Calculated properties

Formula & System & Functional & Remark & Lattice thermal conductivity at 300 K (with only the defect's force-constant change, as if it had no mass) [W/(m K)] \\
\hline
3C-carborundum & sodium interstitial (Na_{i}), q = +1, n_def = 1 × 10²⁰ cm⁻³, no scattering by free carriers & r2SCAN + T-matrix and Boltzmann transport & this method missed its lab check on dopants that give free carriers; the defect's scattering is probably a little low; may not be converged in the phonon mesh & 313 \\